C₁₃H₁₅AlN₂ (P1̄) was studied in r2SCAN+rVV10, where its EFG tensor eigenvalue V_zz for Al equals -4.71 ×10²¹ V/m², its Al-site field-gradient asymmetry parameter equals 0.89, its Al quadrupolar coupling magnitude equals 16.7 MHz and its highest Al NQR frequency equals 4.50 MHz.